Simulation summary

Crystal & Space group & Theory & Result \\
\hline
TmPt2Si2 & I4/mmm & r²SCAN & interband imaginary permittivity ε″ at 0.5 eV 38; interband imaginary permittivity ε″ at 0.75 eV 39; interband imaginary permittivity ε″ at 1 eV 28; interband imaginary permittivity ε″ at 1.25 eV 23; interband imaginary permittivity ε″ at 1.5 eV 19; interband imaginary permittivity ε″ at 2 eV 12 \\
MoV$_{2}$W & F$\bar{4}$3m & r²SCAN & interband imaginary permittivity ε″ at 3 eV 19; interband imaginary permittivity ε″ at 5 eV 16 \\
RuSe & P4/nmm & r²SCAN+rVV10 & interband imaginary permittivity ε″ at 3 eV 18; interband imaginary permittivity ε″ at 5 eV 2.7 \\
B$_{2}$CPt$_{2}$Th & I4/mmm & r²SCAN & interband imaginary permittivity ε″ at 3 eV 11; interband imaginary permittivity ε″ at 5 eV 8.3 \\
Ca$_{2}$PdRhSn$_{4}$ & Amm2 & r²SCAN & interband imaginary permittivity ε″ at 3 eV 13; interband imaginary permittivity ε″ at 5 eV 7.5 \\
monoclinic Bi$_{2}$Pd & - & r²SCAN & interband imaginary permittivity ε″ at 3 eV 14; interband imaginary permittivity ε″ at 5 eV 5.8 \\
Hf$_{3}$Si & I4/mmm & r²SCAN & interband imaginary permittivity ε″ at 0.5 eV 50; interband imaginary permittivity ε″ at 0.75 eV 58; interband imaginary permittivity ε″ at 1 eV 51; interband imaginary permittivity ε″ at 1.25 eV 33; interband imaginary permittivity ε″ at 1.5 eV 26; interband imaginary permittivity ε″ at 2 eV 19 \\
La$_{2}$P$_{3}$Pt$_{7}$Sc & I$\bar{4}$m2 & r²SCAN & interband imaginary permittivity ε″ at 0.5 eV 24; interband imaginary permittivity ε″ at 0.75 eV 17; interband imaginary permittivity ε″ at 1 eV 25; interband imaginary permittivity ε″ at 1.25 eV 24; interband imaginary permittivity ε″ at 1.5 eV 24; interband imaginary permittivity ε″ at 2 eV 21 \\
AlCMg & R$\bar{3}$m & r²SCAN+rVV10 & interband imaginary permittivity ε″ at 0.5 eV 6.4; interband imaginary permittivity ε″ at 0.75 eV 34; interband imaginary permittivity ε″ at 1 eV 24; interband imaginary permittivity ε″ at 1.25 eV 11; interband imaginary permittivity ε″ at 1.5 eV 7.8; interband imaginary permittivity ε″ at 2 eV 5.6 \\
IrPd$_{2}$Rh & R3m & r²SCAN & interband imaginary permittivity ε″ at 3 eV 18; interband imaginary permittivity ε″ at 5 eV 4.6 \\
Al$_{9}$LaY$_{2}$ & R$\bar{3}$m & r²SCAN & interband imaginary permittivity ε″ at 0.5 eV 120; interband imaginary permittivity ε″ at 0.75 eV 67; interband imaginary permittivity ε″ at 1 eV 62; interband imaginary permittivity ε″ at 1.25 eV 51; interband imaginary permittivity ε″ at 1.5 eV 40; interband imaginary permittivity ε″ at 2 eV 25 \\
InTe$_{2}$Y$_{4}$ & Cmcm & r²SCAN+rVV10 & interband imaginary permittivity ε″ at 3 eV 7.9; interband imaginary permittivity ε″ at 5 eV 6.8 \\
Ag$_{2}$Sc$_{3}$Zn$_{4}$ & C2/m & r²SCAN & interband imaginary permittivity ε″ at 0.5 eV 77; interband imaginary permittivity ε″ at 0.75 eV 51; interband imaginary permittivity ε″ at 1 eV 26; interband imaginary permittivity ε″ at 1.25 eV 19; interband imaginary permittivity ε″ at 1.5 eV 20; interband imaginary permittivity ε″ at 2 eV 11 \\
Ba$_{2}$CuGa$_{3}$Pt$_{4}$ & P$\bar{4}$m2 & r²SCAN & interband imaginary permittivity ε″ at 0.5 eV 73; interband imaginary permittivity ε″ at 0.75 eV 38; interband imaginary permittivity ε″ at 1 eV 36; interband imaginary permittivity ε″ at 1.25 eV 22; interband imaginary permittivity ε″ at 1.5 eV 16; interband imaginary permittivity ε″ at 2 eV 14 \\
MgP$_{2}$Pd$_{5}$Sr & P4/mmm & r²SCAN & interband imaginary permittivity ε″ at 0.5 eV 47; interband imaginary permittivity ε″ at 0.75 eV 49; interband imaginary permittivity ε″ at 1 eV 38; interband imaginary permittivity ε″ at 1.25 eV 35; interband imaginary permittivity ε″ at 1.5 eV 31; interband imaginary permittivity ε″ at 2 eV 19 \\
AuMg$_{8}$Pt$_{2}$ & C2/m & r²SCAN & interband imaginary permittivity ε″ at 0.5 eV 75; interband imaginary permittivity ε″ at 0.75 eV 49; interband imaginary permittivity ε″ at 1 eV 32; interband imaginary permittivity ε″ at 1.25 eV 29; interband imaginary permittivity ε″ at 1.5 eV 21; interband imaginary permittivity ε″ at 2 eV 15 \\
Ga$_{5}$Sc & Cmmm & r²SCAN & interband imaginary permittivity ε″ at 0.5 eV 121; interband imaginary permittivity ε″ at 0.75 eV 94; interband imaginary permittivity ε″ at 1 eV 78; interband imaginary permittivity ε″ at 1.25 eV 61; interband imaginary permittivity ε″ at 1.5 eV 52; interband imaginary permittivity ε″ at 2 eV 37 \\
CaCo2Ga & R-3m & r²SCAN & interband imaginary permittivity ε″ at 0.5 eV 2.2; interband imaginary permittivity ε″ at 0.75 eV 5.2; interband imaginary permittivity ε″ at 1 eV 11; interband imaginary permittivity ε″ at 1.25 eV 20; interband imaginary permittivity ε″ at 1.5 eV 23; interband imaginary permittivity ε″ at 2 eV 12 \\
B$_{2}$V$_{4}$Zr & Cmmm & r²SCAN & interband imaginary permittivity ε″ at 0.5 eV 127; interband imaginary permittivity ε″ at 0.75 eV 69; interband imaginary permittivity ε″ at 1 eV 41; interband imaginary permittivity ε″ at 1.25 eV 29; interband imaginary permittivity ε″ at 1.5 eV 24; interband imaginary permittivity ε″ at 2 eV 21 \\
Tb3Rh3Ga8 & Immm & r²SCAN & interband imaginary permittivity ε″ at 0.5 eV 49; interband imaginary permittivity ε″ at 0.75 eV 44; interband imaginary permittivity ε″ at 1 eV 35; interband imaginary permittivity ε″ at 1.25 eV 25; interband imaginary permittivity ε″ at 1.5 eV 22; interband imaginary permittivity ε″ at 2 eV 21 \\
CoGe$_{7}$Y$_{3}$ & Amm2 & r²SCAN & interband imaginary permittivity ε″ at 3 eV 16; interband imaginary permittivity ε″ at 5 eV 8.7 \\
Y2Ni4InSi3 & P-4m2 & r²SCAN & interband imaginary permittivity ε″ at 3 eV 8.9; interband imaginary permittivity ε″ at 5 eV 8.2 \\
Au$_{2}$ScZn$_{4}$ & P4$_{2}$/mnm & r²SCAN & interband imaginary permittivity ε″ at 3 eV 16; interband imaginary permittivity ε″ at 5 eV 5.2 \\
Cu$_{3}$In$_{2}$La & Cmmm & r²SCAN & interband imaginary permittivity ε″ at 3 eV 9.7; interband imaginary permittivity ε″ at 5 eV 7.8 \\